First-principles data

Sr2AgBi (space group Fm-3m), (110) surface, 14.0 Å film | optB86b-vdW (remark: doubtful: it includes the strain energy of another functional's geometry) | surface energy: 0.64 J/m2
monoclinic Pd5Se (space group C2/m), (100) slab, 15.4 Å thick layer | HSE (remark: doubtful: it includes the strain energy of another functional's geometry) | surface energy: 1.41 J/m2